Relaxed structures from a DFT study of the gas-phase oxidative addition Mo(CH2CHCHCH2)2 + SiH2Cl2 → MoH(CH2CHCHCH2)2(SiHCl2)

They can include metastable forms and fragments. Learned potentials proposed many of the starting structures.

A free molecule (8 C, 2 Cl, 14 H, 1 Mo and 1 Si atoms, singlet), relaxed in ωB97X-D3(BJ):
26
pbc="F F F"
Mo -0.144 0.116 -0.171
C 0.193 1.048 -2.164
H -0.5 0.469 -2.788
H 0.158 2.125 -2.338
C 1.427 0.481 -1.759
H 2.285 1.128 -1.556
C 1.521 -0.871 -1.337
H 2.461 -1.208 -0.891
C 0.369 -1.703 -1.302
H 0.466 -2.684 -0.834
H -0.358 -1.658 -2.124
C -1.842 1.547 -0.007
H -1.769 2.601 -0.283
H -2.63 0.996 -0.537
C -1.48 1.18 1.313
H -1.057 1.924 1.992
C -1.373 -0.18 1.706
H -0.934 -0.395 2.683
C -1.613 -1.227 0.779
H -1.377 -2.246 1.088
H -2.446 -1.146 0.067
Cl 1.67 -2.213 2.076
Si 1.605 -0.204 1.477
H 3.003 0.062 1.063
Cl 1.451 0.824 3.284
H 0.912 1.235 0.561

The reactants' complex (8 C, 2 Cl, 14 H, 1 Mo and 1 Si atoms, triplet), relaxed in ωB97X-D3(BJ):
26
pbc="F F F"
Mo 0.406 -0.044 -0.038
C 2.041 1.503 0.152
H 3.008 1.287 0.616
H 1.557 2.411 0.531
C 1.894 1.157 -1.223
H 2.702 0.651 -1.758
C 0.635 1.248 -1.863
H 0.525 0.795 -2.853
C -0.507 1.693 -1.135
H -1.479 1.617 -1.632
H -0.409 2.557 -0.465
C -1.331 -1.54 -0.264
H -1.192 -1.818 -1.316
H -2.381 -1.435 0.018
C -0.43 -2.047 0.718
H -0.783 -2.16 1.751
C 0.956 -2.169 0.497
H 1.607 -2.407 1.343
C 1.489 -1.777 -0.789
H 2.58 -1.766 -0.879
H 0.992 -2.159 -1.693
Cl -0.424 0.926 2.258
Si -2.464 0.793 1.921
H -2.863 -0.604 2.141
H -2.778 1.349 0.603
Cl -3.351 1.938 3.36
